{"compound": "NbZr2C", "space_group": "Cmcm", "system": "+3% biaxial strain in the (010) plane, other dimensions held", "method": "HSE06 hybrid DFT", "minimum optical phonon frequency ω_min at the Γ point (imaginary modes negative) [cm-1]": -137.6}
{"compound": "Pb6S5", "space_group": "C2/m", "system": "+2% biaxial strain in the (001) plane", "method": "r2SCAN meta-GGA", "minimum optical phonon frequency ω_min at the Γ point (imaginary modes negative) [cm-1]": -61.34}
{"compound": "tetragonal PdPtAgGa", "space_group": "I4/mmm", "method": "r2SCAN meta-GGA", "minimum optical phonon frequency ω_min at the Γ point (imaginary modes negative) [cm-1]": 78.37}
{"compound": "tetragonal Ag2WSe4", "space_group": "I-42m", "method": "DFT-LDA", "minimum optical phonon frequency ω_min at the Γ point (imaginary modes negative) [cm-1]": 48.85}
{"compound": "Hf3MoRu2", "space_group": "P4/mmm", "method": "HSE06 hybrid DFT", "minimum optical phonon frequency ω_min at the Γ point (imaginary modes negative) [cm-1]": 78.69}
{"compound": "tetragonal MgLaAuGe2", "space_group": "I-4m2", "method": "HSE03", "minimum optical phonon frequency ω_min at the Γ point (imaginary modes negative) [cm-1]": 31.81}
{"compound": "trigonal Sb3GaN4", "space_group": "P3m1", "method": "r2SCAN meta-GGA", "minimum optical phonon frequency ω_min at the Γ point (imaginary modes negative) [cm-1]": 49.45}
{"compound": "rhombohedral InGa3AlN5", "space_group": "R3m", "system": "(0001) biaxial strain, ε = -1.6%", "method": "DFT (PBEsol)", "minimum optical phonon frequency ω_min at the Γ point (imaginary modes negative) [cm-1]": 65.33}